First-principles data

## reaction Ru(acac)2(CO)2* → Ru(CH3C(O)CC(CH3)O)(acac)(CO)2* + H* on Al-terminated RuAl(100) precovered with 1.9 acac per nm², 1.61 nm² cell, acac: acetylacetonate
r2SCAN+rVV10//rev-vdW-DF2 results
remark: the same calculation in rev-vdW-DF2 missed its lab check on clean surfaces' barriers; any barrier to entering the layer is left out
transition-state level on the energy profile, with the gas-phase reactant as zero: -3.25 eV